DFT results

NiSi(010) without adsorbates, in the Pnma convention that takes b as the shortest axis, reaction Hf(NMe2)4 → C8H23HfN4* + H* (by C-H scission; Hf(NMe2)4 = tetrakis(dimethylamido)hafnium), 1.13 nm² cell / rev-vdW-DF2//r²SCAN+rVV10 (remark: r2SCAN+rVV10 missed its lab check on barriers; crowded by its periodic images; the slab has a lower form) / activation barrier from the adsorbed state: 1.32 eV / apparent barrier (transition state vs. separated reactants): -1.72 eV
TiN(111), with a full layer of NH in the places of the next N, reaction N-H* + MoOCl4 → N-MoOCl3* + HCl, 0.93 nm² cell / rev-vdW-DF2//r²SCAN+rVV10 (remark: r2SCAN+rVV10 missed its lab check on barriers; crowded by its periodic images; its electronic state is in doubt; the adsorbed molecule is an ion; the path was followed in a higher electronic state; the saddle may be that of another motion) / activation barrier from the adsorbed state: 2.17 eV
pristine Cu(111), reaction AlH3(NMe3) → AlH3* + NMe3* (AlH3(NMe3) = trihydrido(trimethylamine)aluminium) at a full inhibitor layer of aniline (bound by aniline → C6H6N* + ½ H2; 5.4 per nm²), 1.48 nm² cell, gas at 10 Pa / transition-state theory on rev-vdW-DF2//r²SCAN+rVV10 (remark: not checked against measurements; a surface atom is drawn up, over an unknown barrier; an inhibitor lifts off the surface, over an unknown barrier; from a constrained structure, not a true saddle; includes a rearrangement of the surface; other bonds change too; with estimated vibrations) / Arrhenius parameter Ea for the rate constant from the adsorbed state at 250 °C: 2.23 eV / log10 of the forward rate constant from the adsorbed state (s⁻¹) at 250 °C: -9.2 / decadic logarithm of the reaction probability per incident molecule at 250 °C: -23.7
Si(110), with one H on each top Si atom, reaction GeCl4 → GeCl3* + Cl* (opening one of the surface's Si-Si bonds), 1.25 nm² cell / optB88-vdW//r²SCAN+rVV10 (remark: r2SCAN+rVV10 missed its lab check on barriers; a lower path may exist; a structure isn't fully relaxed) / activation barrier from the adsorbed state: 2.68 eV / apparent barrier (transition state vs. separated reactants): 2.24 eV
HfO2 (amorphous, bare surface), tetrakis(dimethylamido)hafnium adsorbed on a full inhibitor layer of (dimethylamino)trimethylsilane (bound by SiMe3(NMe2) → SiC3H9* + C2H6N*; 0.8 per nm²), 1.19 nm² cell / r²SCAN+rVV10 (remark: not checked against measurements; one patch of a glass that a learned potential made) / energy of molecular adsorption, with negative values meaning bound: -2.08 eV
amorphous SiO2 with 4.1 Si-CH3 groups/nm², bis(cyclopentadienyl)ruthenium adsorbed, 1.45 nm² cell / HSE06-D3(BJ)//r²SCAN+rVV10 (remark: not checked against measurements; one patch of a glass that a learned potential made; the slab may have a lower form) / energy of molecular adsorption, with negative values meaning bound: -0.62 eV
a-MoO3 surface (4.1 OH nm⁻²) representing the native oxide of molybdenum, bis(ethylcyclopentadienyl)ruthenium adsorbed on a full inhibitor layer of 3-hexyne (bound by hexyne + H* → C6H11*; 2.7 per nm²), less one molecule per cell,, 1.46 nm² cell / HSE06-D3(BJ)//r²SCAN+rVV10 (remark: not checked against measurements; one patch of a glass that a learned potential made) / energy of molecular adsorption, with negative values meaning bound: -0.84 eV
hydrogen-terminated 4H-SiC(0001) surface with one H bonded to each topmost Si, reaction Mo(PhEt)2 → Mo(PhEt)* + PhEt (Mo(PhEt)2 = bis(ethylbenzene)molybdenum), 0.98 nm² cell, gas at 10 Pa / transition-state theory on rev-vdW-DF2//r²SCAN+rVV10 (remark: this method missed its lab check on sticking probabilities; a lower path may exist; a structure isn't fully relaxed; on the hexagonally stacked one of this polytype's two terraces) / decadic logarithm of the reaction probability per incident molecule at 250 °C: -20.0